* Li2TiMoO6 (R-3), on the lattice of Li2HfMoO6: DFT-LDA computed smallest direct gap 1.702 eV
* ordered HfSnS3.5Se0.5 (#8), +2% equibiaxial strain in (001): GGA-PBEsol computed smallest direct gap 0.226 eV